Computed values

A C atom (bonded to 3 H and C; one of 3 alike) of intact adsorbed AlEt3 on bare MgO(100) surface (coverage 0.71 per nm²) was studied in r2SCAN ΔSCF on r2SCAN+rVV10 geometries (remark: not checked against measurements), where its C 1s chemical shift ΔE_b against C with 3 H and one C as neighbours in a free triethylaluminium (TEAl) molecule equals -1.41 eV, its initial-state part of the C 1s binding-energy shift relative to C bonded to 3 H and C in gas-phase AlEt3 equals -0.54 eV and its final-state part of the C 1s XPS binding-energy shift relative to C bonded to 3 H and C in isolated AlEt3 equals -0.87 eV.